Calculated properties

trigonal Pd4Au3Ag2Cd3 (P-3m1) by PET-OMat-S (machine-learned potential) → elastic stiffness constant C11 173.9 GPa, elastic stiffness constant C12 93.19 GPa, elastic stiffness constant C13 69.46 GPa, elastic stiffness constant C33 188.9 GPa, elastic stiffness constant C44 15.71 GPa
trigonal PbSi7C4Ge4 (P3m1) by PET-OMAD-S (machine-learned potential) → elastic stiffness constant C11 115.7 GPa, elastic stiffness constant C12 43.84 GPa, elastic stiffness constant C13 83.92 GPa, elastic stiffness constant C33 176.6 GPa, elastic stiffness constant C44 -24.82 GPa
ScBP2 (P3m1) by MACE-MPA-0 (machine-learned potential) (remark: doubtful: it relaxed to a cell whose proportions differ from the given one's by over 8%) → elastic stiffness constant C11 123.5 GPa, elastic stiffness constant C12 45.28 GPa, elastic stiffness constant C13 6.76 GPa, elastic stiffness constant C33 104.6 GPa, elastic stiffness constant C44 -241.9 GPa
tetragonal Cd2ZrTiO4S2 (I4mm) by MACE-MPA-0 (machine-learned potential) → elastic stiffness constant C11 173.2 GPa, elastic stiffness constant C12 64.35 GPa, elastic stiffness constant C13 63.57 GPa, elastic stiffness constant C33 146.4 GPa, elastic stiffness constant C44 -32.15 GPa
tetragonal SnCdO2 (P4mm) by rVV10 (remark: doubtful: the cell is unstable against strain in DFT) → elastic stiffness constant C11 43.65 GPa, elastic stiffness constant C12 57.24 GPa, elastic stiffness constant C13 16.32 GPa, elastic stiffness constant C33 26.83 GPa, elastic stiffness constant C44 -13.25 GPa
trigonal VBr2 (P-3m1), with the lattice vectors of VI2 by PBE+D3(BJ) → elastic stiffness constant C11 45.04 GPa, elastic stiffness constant C12 3.14 GPa, elastic stiffness constant C13 -2.96 GPa, elastic stiffness constant C33 -0.94 GPa, elastic stiffness constant C44 2.79 GPa, maximum site-projected spin moment 2.668 μB
tetragonal AgSnAs (P4_2/mmc) by PET-OMAD-S (machine-learned potential) → elastic stiffness constant C11 117.5 GPa, elastic stiffness constant C12 32.53 GPa, elastic stiffness constant C13 36.46 GPa, elastic stiffness constant C33 52.03 GPa, elastic stiffness constant C44 -0.87 GPa
cubic TiGe (F-43m) by PET-OMat-S (machine-learned potential) (remark: doubtful: the cell is unstable against strain in DFT) → elastic stiffness constant C11 55.49 GPa, elastic stiffness constant C12 62.21 GPa, elastic stiffness constant C44 -8.94 GPa
cubic CuCoNi2 (F-43m) by SevenNet-l3i5 (machine-learned potential) → elastic stiffness constant C11 149.2 GPa, elastic stiffness constant C12 188.1 GPa, elastic stiffness constant C44 145.1 GPa
ω-Ta (P6/mmm) by PET-MAD-S 1.6 (machine-learned potential) → elastic stiffness constant C11 284.7 GPa, elastic stiffness constant C12 126.8 GPa, elastic stiffness constant C13 103.5 GPa, elastic stiffness constant C33 390.7 GPa, elastic stiffness constant C44 -7.12 GPa
Pb (Im-3m) by PBE (remark: doubtful: the cell is unstable against strain in DFT) → elastic stiffness constant C11 24.20 GPa, elastic stiffness constant C12 46.22 GPa, elastic stiffness constant C44 16.58 GPa
cubic GeTe (Fm-3m) by PBE → elastic stiffness constant C11 153.1 GPa